DFT results

We ran r2SCAN+SOC on PtPd2Ga [P4/mmm, no. 123] and found that its mean density of states in a window of roughly ±0.2 eV centred on E_F is 0.793 states/eV per atom and its mean Fermi velocity ⟨v_F⟩ is 3.274 10⁵ m/s.